Computed values

PET-OMat-S (machine-learned potential) run on ScMg3 in #221 finished: atomic volume = 23.0 Å³ per atom
PBE run on TiHfCN in R3m finished: atomic volume = 11.1 Å³ per atom